Simulation summary

Calculations on the transition state of the gas-phase ligand exchange Ti(N(CH3)2)3Cp + AlCl3 → Ti(N(CH3)2)3Cl + AlCpCl2 (singlet PES) with ωB97X-D3(BJ) yield a Al-C distance (forming bond) of 2.03 Å and a Al-C Mayer bond order (forming bond) of 0.83.

Calculations on the gas-phase AlH(CH3)2···SiCl(CH3)3 adduct formed prior to ligand exchange to AlH(CH3)Cl and Si(CH3)4 (spin singlet) with ωB97X-D3(BJ) yield a Al-C distance (bond that the reaction breaks) of 1.96 Å, a Al-C Mayer bond order (bond that the reaction breaks) of 1.06, a Si-Cl distance (bond that the reaction breaks) of 2.13 Å, a Si-Cl Mayer bond order (bond that the reaction breaks) of 0.89, a Al-Cl distance (bond that the reaction forms) of 2.53 Å and a Al-Cl Mayer bond order (bond that the reaction forms) of 0.33.